Simulation summary

formula	space group	system	theory	remark	result
W2N (ditungsten nitride)	I41/amd	diffusion of interstitial aluminum	DFT (r2SCAN)	not checked against measurements; the host's order may not be its lowest; the ideal crystal is unstable in this method; a lower, wholly distorted structure isn't counted	barrier to long-range 3D migration 1.34 eV; solution energy at the highest saddle point, relative to bulk Al 7.68 eV; energy cost of the true interstitial over the most stable form, where it replaces a host atom on its site 0.48 eV; migration barrier for purely interstitial diffusion, without occupying a host lattice site 0.86 eV
short-circuited Mo(110)/Hf0.5Zr0.5O2(001)/Mo(110) capacitor with a polar Pca2_1 film	-	8 cation planes thick, ordered alloy, bcc Mo strained to fit the film, abrupt single-domain model, polarization counted from cubic fluorite, polarized from bottom to top, with one O vacancy between cation planes 4 and 5 from the bottom, on a site that is threefold in the bulk, one per 79 Å², neutral cell, planes counted from the interface that the polarization points away from	r2SCAN+rVV10	not checked against measurements	out-of-plane component of the cation–anion relative polar displacement for cation layer 2 0.26 Å; out-of-plane component of the cation–anion relative polar displacement for cation layer 3 0.28 Å; out-of-plane component of the cation–anion relative polar displacement for cation layer 4 0.28 Å; out-of-plane component of the cation–anion relative polar displacement for cation layer 5 0.29 Å; out-of-plane component of the cation–anion relative polar displacement for cation layer 6 0.30 Å; out-of-plane component of the cation–anion relative polar displacement for cation layer 7 0.29 Å
TiSi(210) surface reaction TiBr2* → TiBr* + Br* (Si-terminated slab, cell edges b < c < a)	-	-	RPBE//rev-vdW-DF2	this method puts whole depositions too far uphill	reaction energy with each species adsorbed separately 0.96 eV
wurtzite ZnO	P63mc	Ga on Zn's site, charge +1, no free-carrier scattering, 1e20 defects/cm³	HSE06 (partly with r2SCAN force constants) + T-matrix and Boltzmann transport	the same calculation in r2SCAN missed its lab check on dopants that give free carriers; the defect's scattering is probably a little low	average inverse relaxation time for phonon-defect scattering at 1.5 THz 0.38 ns⁻¹; average inverse relaxation time for phonon-defect scattering at 2 THz 1.1 ns⁻¹; average inverse relaxation time for phonon-defect scattering at 3 THz 7.5 ns⁻¹; average inverse relaxation time for phonon-defect scattering at 4 THz 14 ns⁻¹
one added water molecule (whole or as two hydroxyls) in amorphous Ga-Zn oxide (Ga:Zn = 5:1)	-	at a site beside a void where it rests at charge 0 as two hydroxyls, with O bonded to Ga at 1.93 Å, Ga at 2.10 Å, and O bonded to Ga at 1.90 Å, Ga at 1.97 Å	HISS	a learned potential made the glass; not checked against measurements, and a related check on crystals missed; one site in one model	energy difference ΔE (two hydroxyls minus intact molecule) -0.06 eV
a-Si3N4 surface bearing 4.3 NH2 groups and 4.3 NH groups per nm²	-	reaction N-H* + MoCl5 → N-MoCl4* + HCl at a full inhibitor layer of trichloro(propyl)silane (bound by Si(nPr)Cl3 + H* → SiC3H7Cl2* + HCl; 2.6 per nm²), surface cell area 1.16 nm²	r2SCAN+rVV10	not checked against measurements; from a constrained structure, not a true saddle; its edge-sharing tetrahedra may be unusually reactive; one patch of a glass that a learned potential made; the slab has a lower form	E_TS − E(separated reactants) 1.11 eV; reaction barrier from the adsorbed state 1.87 eV; inhibitor-induced shift in transition-state energy (inhibited minus uninhibited surface, each at its best site) 2.10 eV
a 2-atom Ni cluster on monolayer MoSe2	-	lowest form found, unreacted with the surface	HSE06+D3(BJ)//r2SCAN+rVV10	the same calculation in r2SCAN+rVV10 missed its lab check; rests on an intact structure that is metastable against reacting with the surface	binding energy per atom relative to isolated adatoms (positive = bound) -0.18 eV; adatom detachment energy (one atom, final state an isolated adatom) -0.36 eV; E_b = (E_slab + n E_atom − E_cluster/slab)/n 1.94 eV
anatase-type TiO2 with 3 Ga on the Ti sublattice and 1 Ga in interstitial positions per 12 formula units	-	most stable of the configurations tested, unstressed, P1 space group	r2SCAN+rVV10	not checked against measurements	average bond length d_av of Ti 1.943 Å; CN_eff(Ti) 5.7; average bond length d_av of Ga 1.951 Å; CN_eff(Ga) 5.6